Task: estimate the HSE06-D3(BJ)//r2SCAN+rVV10 with a CCSD(T) cluster correction result for the reaction O-InMe2* + H → O-InMe* + CH4 (ligand's removal by a hydrogen atom; following O-H* + InMe3 → O-InMe2* + CH4; the grafted In is bonded to one O and one OH of the surface) on SiO2(101) (α-cristobalite, 4.9 single silanols/nm²) (1.63 nm² cell) (remark: not checked against measurements; an electron probably moves, or a bond changes, on adsorption; the surface has already gained unpaired spins).
Answer: adsorption energy before reaction (negative if bound) -0.27 eV

Q: What does HSE06-D3(BJ)//r2SCAN+rVV10 give for the reaction Si(SiH3)4(g) + H* → Si(SiH3)3* + SiH4(g) (exchange with a surface group; the two bonds swap partners) at a surface Ge atom on H-terminated Ge(110) (1.36 nm² cell) (remark: not checked against measurements)?
A: The adsorption energy before reaction (negative if bound) is -0.56 eV and the reaction energy (from the separated reactants to the separated products) is -0.65 eV.